Simulation summary

At the r2SCAN meta-GGA level, a VRuO3(010) slab (P-1) (slab thickness = 4.2 Å) shows a specific surface energy of 1.4 J/m2.
According to DFT (PBEsol), the (11-20) surface of KIrSe2 (R-3m) (5.8 Å film) has a specific surface energy of 0.8 J/m2.
According to optB88-vdW, a PdPtAs4(001) slab (P21/c) (slab thickness = 6.0 Å) (remark: doubtful: it includes the strain energy of another functional's geometry) has a specific surface energy of 1.0 J/m2.
At the HSE06 hybrid DFT level, the (101) surface of Y5PtAu4 (P4/mmm) (13.9 Å film) (remark: doubtful: it includes the strain energy of another functional's geometry) shows a specific surface energy of 1.2 J/m2.
According to BEEF-vdW, the (100) surface of ZrTiSi (P4/nmm) (5.6 Å film) has a specific surface energy of 2.3 J/m2.
At the GAM level, a Ni3AgSn2Sb(010) slab (Cm) (slab thickness = 8.2 Å) (remark: doubtful: it includes the strain energy of another functional's geometry) shows a specific surface energy of 0.7 J/m2.
According to HSE06 hybrid DFT, an Ac2Cu2O5(100) slab (C2/m) (slab thickness = 12.7 Å) (remark: doubtful: it includes the strain energy of another functional's geometry) has a specific surface energy of 0.5 J/m2.
According to DFT (PBEsol), the (11-20) surface of Ru3Ir2Ni (P3m1) (4.0 Å film) has a specific surface energy of 3.4 J/m2.
At the WC level, the (100) surface of Zn3STe2 (Imm2) (12.4 Å film) (remark: doubtful: it includes the strain energy of another functional's geometry) shows a specific surface energy of 0.4 J/m2.
At the DFT (PBEsol) level, the (11-20) surface of Au3Zn (P-6m2) (7.3 Å film) shows a specific surface energy of 1.1 J/m2.
According to HSE06 hybrid DFT, a Ti6VRh5(010) slab (Cmmm) (slab thickness = 12.9 Å) (remark: doubtful: it includes the strain energy of another functional's geometry) has a specific surface energy of 2.0 J/m2.
At the r2SCAN meta-GGA level, the (001) surface of Pd5Ag2 (C2/c) (7.1 Å film) shows a specific surface energy of 1.6 J/m2.
At the PET-OMAD-S+D3(BJ) (machine-learned potential) level, a Li4ZnN2(11-20) slab (R-3m) (slab thickness = 7.2 Å) shows a specific surface energy of 1.3 J/m2.
At the DFT-LDA level, a KZn4P3(11-20) slab (R-3m) (slab thickness = 8.0 Å) (remark: doubtful: it includes the strain energy of another functional's geometry) shows a specific surface energy of 0.6 J/m2.
At the MACE-MPA-0 (machine-learned potential) level, a TiCuSn4(101) slab (P4/mcc) (slab thickness = 6.3 Å) shows a specific surface energy of 0.6 J/m2.
According to PET-OMat-S (machine-learned potential), a LaCoGe2(001) slab (Cmcm) (slab thickness = 8.4 Å) has a specific surface energy of 1.0 J/m2.
According to r2SCAN meta-GGA, a Zr2Ni4ZnAl(10-10) slab (P-3m1) (slab thickness = 3.5 Å) has a specific surface energy of 2.5 J/m2.
According to HSE06 hybrid DFT, a CaNi2Ga(10-10) slab (P63/mmc) (slab thickness = 10.6 Å) (remark: doubtful: it includes the strain energy of another functional's geometry) has a specific surface energy of 1.5 J/m2.
At the HSE06 hybrid DFT level, the (311) surface of Pt (Fm-3m) (9.5 Å film) (remark: doubtful: it includes the strain energy of another functional's geometry) shows a specific surface energy of 1.9 J/m2. Experiment gives Pt (Fm-3m) a mean surface energy of 2.28 J/m² (polycrystal).
At the PET-MAD-S 1.6 (machine-learned potential) level, a ScAuSi(11-20) slab (P-6m2) (slab thickness = 6.3 Å) shows a specific surface energy of 1.5 J/m2.
At the HSE06 hybrid DFT level, a Cu2GeSSe2(100) slab (Cmc21) (slab thickness = 11.5 Å) shows a specific surface energy of 0.1 J/m2.
According to PET-OMat-S (machine-learned potential), the (11-20) surface of LaYSeS (R3m) (8.0 Å film) has a specific surface energy of 0.9 J/m2.
According to DFT-LDA, the (110) surface of TaFe (Pm-3m) (10.7 Å film) has a specific surface energy of 2.6 J/m2.
At the r2SCAN meta-GGA level, the (010) surface of Rh5Si3 (Pbam) (15.2 Å film) shows a specific surface energy of 2.0 J/m2.